Computed values

DFT (PBEsol) run on anti-K2NiF4-type Ca₄As₂O, ε_[001] = -1%, uniaxial finished: theoretical band gap = 1.02 eV
hybrid DFT (HSE06) run on AuF (Fm-3m) finished: theoretical band gap = 0.00 eV
DFT (PBEsol) run on Ba3ZrSn2O9 (P4/mmm) finished: theoretical band gap = 1.18 eV
DFT (PBEsol) run on TaNbO₅ (#107) finished: theoretical band gap = 1.29 eV
DFT (PBEsol) run on InSb-IV (#63), uniaxial [001] strain of +1.6%, laterally clamped finished: theoretical band gap = 0.00 eV [lab value: unstrained InSb (zincblende, F-43m): band gap 0.18 eV (298 K)]
DFT (PBEsol) run on Cu2O (Pn-3m), +2.4% biaxial strain in the (001) plane finished: theoretical band gap = 0.41 eV [lab value: unstrained Cu2O (cuprite, Pn-3m): band gap 2.2 eV]
hybrid DFT (HSE06) run on Sc2Ge2Se5, sheet, +1% biaxial strain in its plane finished: theoretical band gap = 1.18 eV
DFT (PBE) run on AgCuO (#67), uniaxial [001] strain of +3.6%, laterally clamped finished: theoretical band gap = 0.25 eV
HSE06@PBE run on Bi₂Te₂Se, isolated sheet, in the Bi₂Te₂S lattice finished: theoretical band gap = 1.56 eV
DFT (PBEsol) run on Sc₂Se₂Te, isolated sheet finished: theoretical band gap = 0.51 eV
hybrid DFT (HSE06) run on ZrSnSSe₃, isolated sheet finished: theoretical band gap = 0.68 eV
r2SCANh run on ScTaCl₈ (#3) finished: theoretical band gap = 3.04 eV
PBEsol+D3(BJ) run on GaAl₃P₃As (#8), (001) plane strained biaxially by +2%, remaining dimensions unchanged finished: theoretical band gap = 1.32 eV
DFT-LDA run on PdTa₂S₅, isolated sheet finished: theoretical band gap = 0.00 eV
optB88-vdW run on BaSrZr₂O₆ (#225) finished: theoretical band gap = 3.19 eV
DFT (PBE) run on Al₃GaP₄ (#215), (111) biaxial strain, ε = -0.8% finished: theoretical band gap = 1.58 eV